[PBEsol] gold (Au) (Fm3̄m), arsenic at a substitutional site (As_Au), substituted fraction x = 1/27: substitution energy = 0.51 eV